* ordered Hg₀.₂₅Zn₀.₇₅Te (space group I4̄2m), temperature: 300, bands: hse06, carriers: electrons, doping: 19: strained cells' levels (r2SCAN, without spin-orbit coupling) electrons' deformation potential 6.7 eV
* ordered Hg₀.₂Zn₀.₈Te (space group I4̄), temperature: 300, bands: hse06, carriers: electrons, doping: 19: strained cells' levels (r2SCAN, without spin-orbit coupling) electrons' deformation potential 6.9 eV